First-principles data

Formula, Case, Theory, Remark, (+2/+1) charge transition level above the VBM of amorphous InGaZnO₄ [eV]
V_O defect in the interface region of a-SiO₂ on a-InGaZnO₄, 1.2 Å into the a-InGaZnO₄ from interface 2, TASK, one site in one model; a metastable level in HSE06; includes a wider rearrangement of the stack; a lower structure may be missing; the same calculation in HSE06 missed its lab check, 1.02